DFT results

1. monoclinic NaOsOCl<sub>4</sub> (No. 12): r2SCAN+D3(BJ) density of states within about 0.2 eV of the Fermi level 0.485 states/eV per atom
2. tetragonal Ti<sub>4</sub>TaRu<sub>5</sub>(110) slab (No. 123), 6.5-Å-thick slab: r2SCAN+SOC (remark: doubtful) density of states within about 0.2 eV of the Fermi level 0.717 states/eV per atom
3. monoclinic Ti<sub>4</sub>Mo(010) slab (No. 11), 8.7-Å-thick slab: DFT-PBEsol density of states within about 0.2 eV of the Fermi level 1.746 states/eV per atom
4. monoclinic Ca<sub>2</sub>Pd<sub>2</sub>Ga(010) slab (No. 15), 5.6-Å-thick slab: DFT-r2SCAN density of states within about 0.2 eV of the Fermi level 0.541 states/eV per atom
5. monoclinic VAu(010) slab (No. 11), 6.9-Å-thick slab: r2SCAN+SOC density of states within about 0.2 eV of the Fermi level 0.753 states/eV per atom
6. trigonal In<sub>2</sub>AlPAs<sub>2</sub>(10-10) slab (No. 164), 13.4-Å-thick slab: DFT-r2SCAN density of states within about 0.2 eV of the Fermi level 0.227 states/eV per atom
7. KAu3Sn3 (Pmmn), (100) surface, 7.0 Å film: HSE12s (remark: doubtful: the k-mesh, or the interpolation on it, may be too coarse) density of states within about 0.2 eV of the Fermi level 0.299 states/eV per atom
8. tetragonal Fe<sub>5</sub>Ir(110) slab (No. 123), 7.9-Å-thick slab: DFT-HSE06 density of states within about 0.2 eV of the Fermi level 0.363 states/eV per atom, spin polarisation near the Fermi level -41.68 %, largest spin moment on one atom 3.426 μB